First-principles data

compound; symmetry; system; theory; remark; result
Mo3Al5; P4/mmm; -; revTPSS; -; average DOS within approximately ±0.2 eV of the Fermi level 0.674 states/eV per atom
ReWSSe₃; #156; -; r²SCAN; -; "average DOS within approximately ±0.2 eV of the Fermi level 0.399 states/eV per atom; spin polarisation of the electronic states near the Fermi level 69.58 %; maximum spin magnetic moment on a single atom 0.832 Bohr magnetons"
NbSiC₂; #156; -; PBE; -; "average DOS within approximately ±0.2 eV of the Fermi level 0.237 states/eV per atom; polycrystalline shear modulus in the Voigt-Reuss-Hill approximation 75.57 GPa; Young's modulus (Voigt–Reuss–Hill average) 200.7 GPa; elastic stiffness constant C11 339.1 GPa; elastic stiffness constant C12 100.0 GPa; elastic stiffness constant C13 124.8 GPa"
AlWTiC; #187; at 8 GPa; LAK; -; average DOS within approximately ±0.2 eV of the Fermi level 0.517 states/eV per atom
hexagonal niobium diboride; -; -2% uniaxial strain along [0001]; LDA; -; "average DOS within approximately ±0.2 eV of the Fermi level 0.318 states/eV per atom; mean carrier speed at the Fermi energy 8.435 10⁵ m/s"
LaPt4In; F-43m; -; r²SCAN; -; average DOS within approximately ±0.2 eV of the Fermi level 0.430 states/eV per atom
GaIn₂Te₂Se; #156; -; r²SCAN; -; average DOS within approximately ±0.2 eV of the Fermi level 0.369 states/eV per atom
Mo₂NbS₃Se₃; #156; +1.5% biaxial strain in the (0001) plane; PBE+D3(BJ); -; average DOS within approximately ±0.2 eV of the Fermi level 0.295 states/eV per atom
Pd₂SiGe; #26; -; PBE; -; average DOS within approximately ±0.2 eV of the Fermi level 0.255 states/eV per atom
PbLiGe; #194; -; r²SCAN; doubtful; average DOS within approximately ±0.2 eV of the Fermi level 0.374 states/eV per atom
α-ditungsten carbide; #164; -; r²SCAN; -; "average DOS within approximately ±0.2 eV of the Fermi level 0.452 states/eV per atom; mean carrier speed at the Fermi energy 7.110 10⁵ m/s"
Ti2P; P-62m; -; PBEsol; -; average DOS within approximately ±0.2 eV of the Fermi level 0.867 states/eV per atom
InAg; #123; +3% biaxial strain in the (110) plane, other dimensions held; r²SCAN; -; "average DOS within approximately ±0.2 eV of the Fermi level 0.330 states/eV per atom; mean carrier speed at the Fermi energy 12.74 10⁵ m/s; strain energy 15.67 meV atom⁻¹; mean in-plane normal stress in the tension-positive convention 3.732 GPa"
WC-type tantalum arsenide; -; -1.5% biaxial strain in the (0001) plane; optB88-vdW; -; "average DOS within approximately ±0.2 eV of the Fermi level 0.135 states/eV per atom; strain energy 5.964 meV atom⁻¹; mean in-plane normal stress in the tension-positive convention -3.640 GPa"
TiS₂ (titanium disulfide); #164; -1.5% biaxial strain in the (0001) plane; PBEsol; -; "average DOS within approximately ±0.2 eV of the Fermi level 0.218 states/eV per atom; mean carrier speed at the Fermi energy 3.889 10⁵ m/s"
Nb₂Hf₃N₅; #166; at 6 GPa; SCAN; -; average DOS within approximately ±0.2 eV of the Fermi level 0.327 states/eV per atom